wurtzite gallium nitride (P63mc, hexagonal), S_N–Cd_Ga, charge +1, spin 1/2, about C1 symmetry, nucleus: Ga with 4 N at 1.93 to 1.95 Å, 1.95 Å from the atom with the most spin, the higher in isotropic coupling's size of 2 such; DD-PBE0 on HSE06 geometries (remark: the isotropic part lacks core polarization); isotropic ⁶⁹Ga hyperfine coupling a -79.9 MHz; axial ⁶⁹Ga hyperfine coupling b (A∥ = a + 2b) 2.03 MHz
bare α-quartz SiO2(0001), closed by siloxane bridges, C atom (bonded to H, O and 2 C) of intact adsorbed AlMe2(OiPr), coverage 0.70 per nm²; r2SCAN ΔSCF on r2SCAN+rVV10 geometries (remark: not checked against measurements); core-level C 1s binding-energy shift (relative to C bonded to H, O and 2 C in gaseous AlMe2(OiPr)) 0.35 eV; initial-state part of the C 1s shift (relative to C bonded to H, O and 2 C in gaseous AlMe2(OiPr)) 1.05 eV; final-state (screening) part of the C 1s shift (relative to C bonded to H, O and 2 C in gaseous AlMe2(OiPr)) -0.70 eV
O-vacancy defect in an a-In-La-O film composition of In:La = 5:1 (atomic), mean over 6 sites with 3 In + 1 La around the O site; HSE (remark: a learned potential made the glass; probably too shallow; leaves out levels buried in the valence band; some of its traps are shallow in r2SCAN, and may ionise in a larger cell); filled Kohn-Sham defect level relative to the conduction band minimum (charge 0) -1.01 eV
Si–Si bond scission by HF2⁻ in water for the silicon model cluster SiF3–SiH2OH, 3 further explicit waters, etchant at 1 mol/L, associative path; LC-ωPBE-D3(BJ)/SMD//B3LYP-D4 (remark: this method missed its lab check); Gibbs energy barrier at 25 °C (largest rise from the reactants or any minimum reached first) 77.6 kJ/mol; log10 of the Eyring rate per bond in s⁻¹ (25 °C, 1 mol/L of etchant) -0.8
perovskite superlattice with SrTiO3 and SrZrO3 layered parallel to the (001) plane, 1 and 3 cation planes in turn, stress-free, space group Pc; r2SCAN+rVV10 (remark: not checked against measurements); mean bond length of Sr 2.694 Å; shortest bond of Sr 2.488 Å; effective coordination number of Sr 8.5; largest displacement of Sr from its ideal site 0.23 Å; mean bond length of Ti 1.918 Å; shortest bond of Ti 1.850 Å
hydroxylated wurtzite ZnO(0001), with 5.6 bridging OH per nm², O atom (in C2H7O3Sn; bonded to H and Sn) of the adsorbed product of the step O-Sn(OMe)3* + H2O → O-Sn(OH)(OMe)2* + MeOH (earlier: Sn(OMe)4 monomer binds at O-H and loses OMe as MeOH), coverage 0.92 per nm²; PBEsol ΔSCF on r2SCAN+rVV10 geometries (remark: its lab check passed, but had no case like this; the slab has an unscreened polarization field; the slab's own field lowers the top's lines by roughly 0.2 eV against the substrate's; the product may have lower forms); core-level O 1s binding energy (from the vacuum level of the adsorbate-free surface, calibrated to one measured line) 534.90 eV; core-level O 1s binding-energy shift (relative to the substrate's own line) 1.38 eV
triniobium aluminide (Pm-3n, cubic), free-standing (111) slab, 0.49 nm thick,, 7 atomic layers, both faces Al-terminated; PBEsol on rescaled r2SCAN geometries (remark: not checked against measurements); excess energy over the bulk crystal (0 K, surplus atoms referred to Al metal) 0.969 eV/atom; excess energy per nominal surface area (0 K, surplus atoms referred to Al metal) 2.19 J/m²
bare Ni(111) substrate, ordered monolayer of the thiol C12H26S (R-SH → RS* + ½ H2, R = dodecyl), 5.5 molecules per nm², 2 per cell; optB88-vdW on rev-vdW-DF2 geometries (remark: not checked against measurements; noisy by about 0.05 eV); work function of the uncoated surface 5.39 eV
ordered Mg0.25Zn0.75Se (P-43m, cubic), Ni_Zn, an ordered alloy; r2SCAN with HSE06 band edges (remark: less sure for a partly filled d or f shell; the host's gap may be too narrow; this method missed its lab check); transition level above valence band (+1/0) 0.40 eV; transition level below conduction band (+1/0) 2.24 eV; transition level above valence band (0/-1) 2.04 eV; transition level below conduction band (0/-1) 0.60 eV
near-interface O vacancy in HfSiO4/Si(001), 7.4 Å into the amorphous HfSiO4 from interface 2, the lower (001) face of Si against HfSiO4, at a site bonded to 1 Hf + 1 Si; HISS (remark: one site in one model; a metastable level in HSE06; not converged with the cell's size; a lower structure may be missing; the same calculation in HSE06 missed its lab check); transition level above valence band of Si (+2/+1) 0.64 eV
freestanding (011)-oriented Hf0.5Zr0.5O2 thin film 4 cation layers thick, cut from the ferroelectric orthorhombic Pca2_1 phase, polar axis c, Hf and Zr in alternate planes, with 1 × (F⁻ added on the positive face and O replaced by F on the negative face) per 37 Å² cell; LDA on r2SCAN+rVV10 geometries (remark: not checked against measurements; the bare film is only metastable); energy change from the bare film (per pair of charges put on the faces, taking up HF and giving off H2O, negative if favorable) -4.370 eV
InAs (F-43m) with Ga on 1.56% of the In sites (2.8×10²⁰ cm⁻³), periodic array of neutral dopants, at the undoped r2SCAN+rVV10 lattice, site symmetry -43m; r²SCAN (remark: not checked against measurements); mean nearest-neighbor distance of Ga 2.492 Å; displacement of Ga from the lattice site 0.00 Å; mean nearest-neighbor distance of the replaced atom in the undoped host 2.634 Å